Simulation summary

formula  case  functional  remark  transition-state energy relative to the adsorbed state [eV]
pristine (100) surface of TiN  reaction C4H4N* + H2 → pyrrole + H* at a full inhibitor layer of pyrrole (bound by pyrrole → C4H4N* + ½ H2; 3.9 per nm²), in-plane cell area 1.78 nm²  r2SCAN+rVV10  this method missed its lab check on layers' densities and losses; a lower path may exist; includes a rearrangement of the surface  0.89